Crystal & Symmetry & System & Theory & Cell volume per atom [Å³/atom] \\
\hline
tetragonal PtSr$_3$N$_2$S$_2$ & P$\bar{4}$m2, No. 115 & - & DFT (r2SCAN) & 21 \\
monoclinic HfSc$_2$N & C2/m, No. 12 & - & DFT (r2SCAN) & 17 \\
orthorhombic Co$_4$WTaB$_2$ & Amm2, No. 38 & - & DFT (r2SCAN) & 10 \\
orthorhombic Co$_2$Sb$_2$Se$_5$ & Pmn2$_1$, No. 31 & - & r2SCAN+rVV10 & 20 \\
tetragonal GeMo$_2$N$_4$ & I$\bar{4}$m2, No. 119 & - & DFT (r2SCAN) & 10 \\
trigonal IrMgAs$_2$Se$_6$ & P$\bar{3}$1m, No. 162 & - & r2SCAN+rVV10 & 23 \\
tetragonal SnCdSb$_2$ & P$\bar{4}$m2, No. 115 & - & r2SCAN+rVV10 & 34 \\
orthorhombic Zr$_2$HfO$_6$ & Pbca, No. 61 & - & DFT (r2SCAN) & 11 \\
MnOF & Pmn21 & - & r2SCAN+U & 11 \\
tetragonal barium monoxide & P4$_2$/mnm, No. 136 & - & DFT (r2SCAN) & 27 \\
orthorhombic InMgO$_2$ & Cmmm, No. 65 & - & DFT (r2SCAN) & 14 \\
monoclinic Ba$_2$LuO$_5$ & P2$_1$/c, No. 14 & - & DFT (r2SCAN) & 17 \\
tetragonal Mn$_3$ZnO$_4$ & I$\bar{4}$2m, No. 121 & - & r2SCAN+U & 13 \\
orthorhombic CdCs$_6$Ge$_8$ & Fmm2, No. 42 & - & hybrid DFT (HSE06) & 39 \\
triclinic Mo$_5$Ru$_3$Na$_3$O$_{24}$ & P1, No. 1 & - & r2SCAN+U & 12 \\
monoclinic PdNiBa$_2$O$_5$ & P2/m, No. 10 & - & r2SCAN+U & 15 \\
rhombohedral NbScOSe$_2$ & R$\bar{3}$m, No. 166 & - & r2SCAN+rVV10 & 17 \\
HfMoO4 & P21/c & - & r2SCAN+U & 12 \\
trigonal In$_3$YN$_4$ & P$\bar{3}$m1, No. 164 & - & DFT (r2SCAN) & 15 \\
LaNbO & P4/nmm & - & DFT (r2SCAN) & 23 \\
monoclinic IrZnCl$_5$ & C2/c, No. 15 & no spin & r2SCAN+U+rVV10 & 21 \\
tetragonal Al$_8$CuPdFe$_6$ & P4/mmm, No. 123 & - & DFT (r2SCAN) & 13 \\
monoclinic Ca$_2$BaO$_3$ & C2/m, No. 12 & - & DFT (r2SCAN) & 16 \\
Na2GeS3 & Cmc21 & - & DFT (r2SCAN) & 25 \\